Within PET-OMat-S+D3(BJ) (machine-learned potential), a 2D sheet of ZrS2 (zirconium disulfide) (R-3m) (1 layer) is found to have a cleaving energy of 0.4 J m-2. Within r²SCAN+D3(BJ), a 2D sheet of CaMgP2Se6 (R3) (2 layers) is found to have a cleaving energy of 0.3 J m-2. A 2D sheet of InGeS3 (P-31m) (4 layers) was studied in rVV10, where its cleaving energy equals 0.3 J m-2. Within rVV10, a sheet of Hf2ZrTiSe8 (P2/m) (1 layer) is found to have a cleaving energy of 0.4 J m-2. A 2D sheet of ZrS2Br2 (C2/m) (1 layer) was studied in rVV10, where its cleaving energy equals 0.3 J m-2. A 2D sheet of ZnPS3 (R-3) (2 layers) was studied in r²SCAN+D3(BJ), where its cleaving energy equals 0.3 J m-2. A 2D sheet of GeRhTe3 (R-3) (1 layer) was studied in rVV10, where its cleaving energy equals 0.4 J m-2. Within r²SCAN+D3(BJ), a sheet of TiSTe (P2/m) (2 layers) is found to have a cleaving energy of 0.4 J m-2. A 2D sheet of HfSn2S6 (P-31m) (1 layer) was studied in r²SCAN+D3(BJ), where its cleaving energy equals 0.3 J m-2. A 2D sheet of WMoS3Se (Pmn2_1) (3 layers) was studied in HSE06+D3, where its cleaving energy equals 0.4 J m-2. A 2D sheet of Ga2Se5 (C2/m) (1 layer) was studied in HSE06+D3, where its cleaving energy equals 0.2 J m-2. A 2D sheet of CoS2O6F2 (cobalt(II) fluorosulfate) (P-3) (2 layers) was studied in r²SCAN+rVV10, where its cleaving energy equals 0.2 J m-2. Within rVV10, a 2D sheet of BiSbSe3 (Pmn2_1) (1 layer) is found to have a cleaving energy of 0.5 J m-2. Within PET-OMAD-S+D3(BJ) (machine-learned potential), a 2D sheet of HfSe2 (hafnium diselenide) (R-3m) (2 layers) is found to have a cleaving energy of 0.7 J m-2. A 2D sheet of DySBr (Pmmn) (1 layer) was studied in r²SCAN+D3(BJ), where its cleaving energy equals 0.2 J m-2. A 2D sheet of Zr2TiSe3Te3 (Cm) (1 layer) was studied in rVV10, where its cleaving energy equals 0.4 J m-2. A sheet of Ca2PbI6 (P-31m) (2 layers) was studied in HSE06+D3, where its cleaving energy equals 0.1 J m-2. Within PET-OMat-S+D3(BJ) (machine-learned potential), a sheet of CuSe2Cl (P21/c) (5 layers) is found to have a cleaving energy of 0.4 J m-2. A 2D sheet of BiSb3SeTe5 (Cm) (1 layer) was studied in r²SCAN+D3(BJ), where its cleaving energy equals 0.3 J m-2. A 2D sheet of InSiS3 (C2/m) (1 layer) was studied in r²SCAN+D3(BJ), where its cleaving energy equals 0.3 J m-2. A sheet of Hf3Zr2Se10 (C2/m) (2 layers) was studied in r²SCAN+D3(BJ), where its cleaving energy equals 0.4 J m-2. A sheet of Hf3TaSe4Te4 (Cm) (1 layer) was studied in r²SCAN+D3(BJ), where its cleaving energy equals 0.4 J m-2. Within rev-vdW-DF2, a 2D sheet of WMo2SnS8 (Pm) (1 layer) is found to have a cleaving energy of 0.4 J m-2. Within rVV10, a 2D sheet of RhTeBr (C2/m) (2 layers) is found to have a cleaving energy of 0.4 J m-2.